DFT results

When Cu2NiO4 (space group I4_1/a) is calculated with hybrid DFT (HSE06), the sizes of the largest moments within atomic spheres (Ni) is 1.73 μB.
We ran hybrid DFT (HSE06) on GaV2O5 (space group C2/c) and found that its sizes of the largest moments within atomic spheres (V) is 1.46 μB.
When Ba3In2PaO9 (space group P-3m1) is calculated with hybrid DFT (HSE06), the sizes of the largest moments within atomic spheres (O) is 0.25 μB.
When IrSi64 (space group P-43m) is calculated with hybrid DFT (HSE06), the sizes of the largest moments within atomic spheres (Ir) is 0.33 μB.
When Ag3GeF9 (space group C2/c) is calculated with hybrid DFT (HSE06), the sizes of the largest moments within atomic spheres (Ag) is 0.50 μB and the sizes of the largest moments within atomic spheres (F) is 0.15 μB.
When Ba2YFeO5 (space group Cmc21) is calculated with hybrid DFT (HSE06), the sizes of the largest moments within atomic spheres (Fe) is 3.70 μB and the sizes of the largest moments within atomic spheres (O) is 0.24 μB.
When V5O12 (space group C2) is calculated with hybrid DFT (HSE06), the sizes of the largest moments within atomic spheres (V) is 0.73 μB.
We ran hybrid DFT (HSE06) on Na2CeNiF8 (space group P-1) and found that its sizes of the largest moments within atomic spheres (Ni) is 1.75 μB.
We ran hybrid DFT (HSE06) on Ce5Zr2O12 (space group C2/m) and found that its sizes of the largest moments within atomic spheres (Ce) is 0.94 μB.
We ran hybrid DFT (HSE06) on MnZr(AsO4)2 (space group I-4m2) and found that its sizes of the largest moments within atomic spheres (Mn) is 4.32 μB.
We ran hybrid DFT (HSE06) on FeSb2F12 (space group P-1) and found that its sizes of the largest moments within atomic spheres (Fe) is 3.50 μB.
When YBiFe2O6 (space group R3) is calculated with hybrid DFT (HSE06), the sizes of the largest moments within atomic spheres (Fe) is 3.98 μB.
When Rb4MnF6 (space group R-3c) is calculated with hybrid DFT (HSE06), the sizes of the largest moments within atomic spheres (Mn) is 4.29 μB.
When Gd3Fe5O12 (space group Ia-3d) is calculated with hybrid DFT (HSE06), the sizes of the largest moments within atomic spheres (Gd) is 6.90 μB and the sizes of the largest moments within atomic spheres (Fe) is 4.03 μB.
When Cs2SrU2O7 (space group I4/mmm) is calculated with hybrid DFT (HSE06), the sizes of the largest moments within atomic spheres (U) is 0.83 μB.
When NaCdMnCl5 (space group C2/c) is calculated with hybrid DFT (HSE06), the sizes of the largest moments within atomic spheres (Mn) is 4.33 μB.
We ran hybrid DFT (HSE06) on Ba2NiO4 (space group I4/mmm) and found that its sizes of the largest moments within atomic spheres (Ni) is 0.98 μB and its sizes of the largest moments within atomic spheres (O) is 0.29 μB.
When RbAg2MoBr8 (space group P-1) is calculated with hybrid DFT (HSE06), the sizes of the largest moments within atomic spheres (Mo) is 1.55 μB.
We ran hybrid DFT (HSE06) on Cs2Mn3CrF12 (space group R-3m) and found that its sizes of the largest moments within atomic spheres (Mn) is 3.96 μB and its sizes of the largest moments within atomic spheres (Cr) is 2.46 μB.
We ran hybrid DFT (HSE06) on CaCoH4 (space group Cmcm) and found that its sizes of the largest moments within atomic spheres (Co) is 0.92 μB.
We ran hybrid DFT (HSE06) on Ca3Mg2Fe(CO3)6 (space group P-1) and found that its sizes of the largest moments within atomic spheres (Fe) is 3.49 μB.
We ran hybrid DFT (HSE06) on NiGa2VO6 (space group C2/c) and found that its sizes of the largest moments within atomic spheres (Ni) is 1.71 μB and its sizes of the largest moments within atomic spheres (V) is 0.80 μB.
We ran hybrid DFT (HSE06) on Mg14ZnFeO16 (space group Pmmm) and found that its sizes of the largest moments within atomic spheres (Fe) is 3.44 μB.
When Ba2InSnO6 (space group Fm-3m) is calculated with hybrid DFT (HSE06), the sizes of the largest moments within atomic spheres (O) is 0.18 μB.
We ran hybrid DFT (HSE06) on Y7BBr12 (space group R-3) and found that its sizes of the largest moments within atomic spheres (Y) is 0.12 μB and its sizes of the largest moments within atomic spheres (B) is 0.11 μB.
We ran hybrid DFT (HSE06) on BaCeCl5 (space group C2/c) and found that its sizes of the largest moments within atomic spheres (Ce) is 0.98 μB.
We ran hybrid DFT (HSE06) on MnAlIrO6 (space group P-31c) and found that its sizes of the largest moments within atomic spheres (Mn) is 2.96 μB, its sizes of the largest moments within atomic spheres (Ir) is 0.88 μB and its sizes of the largest moments within atomic spheres (O) is 0.17 μB.
We ran hybrid DFT (HSE06) on orthorhombic perovskite CaVO3 and found that its sizes of the largest moments within atomic spheres (V) is 0.76 μB.
When AcMoO3 (space group Imma) is calculated with hybrid DFT (HSE06), the sizes of the largest moments within atomic spheres (Mo) is 1.60 μB.
When K2FeCr2O8·2H2O (space group P-1) is calculated with hybrid DFT (HSE06), the sizes of the largest moments within atomic spheres (Fe) is 3.45 μB.
When Mn2Si2O7 (space group C2/m) is calculated with hybrid DFT (HSE06), the sizes of the largest moments within atomic spheres (Mn) is 3.30 μB.
We ran hybrid DFT (HSE06) on Ba2NiPuO6 (space group Fm-3m) and found that its sizes of the largest moments within atomic spheres (Pu) is 2.35 μB, its sizes of the largest moments within atomic spheres (Ni) is 1.65 μB and its sizes of the largest moments within atomic spheres (O) is 0.11 μB.